{"formula": "CaScZnGa", "case": "(110)-oriented film, ~7 Å thick, outermost Ca replaced by Ba", "xc": "PBEsol", "average nearest-neighbor distance [Å]": 2.895, "vertical height h between the lowest and highest atoms [Å]": 6.689, "shortest interatomic distance between a substituted site and the remainder of the film [Å]": 3.259}